First-principles data

HSE06 + spin-orbit coupling gives holes in CuBSeS in Cc a maximum power factor per unit relaxation time (PF/τ) for Seebeck magnitudes ≥ 100 μV/K at 300 K of 4.7 ×10¹⁰ W/(m K² s) and a maximum power factor per unit relaxation time (PF/τ) for Seebeck magnitudes ≥ 100 μV/K at 600 K of 21 ×10¹⁰ W/(m K² s).